GGA-PBEsol predicts that tetragonal rutile vanadium(IV) oxide (under 3 GPa) (remark: doubtful: it includes the strain energy of another functional's geometry) has an enthalpy relative to anatase of -64.04 meV per atom.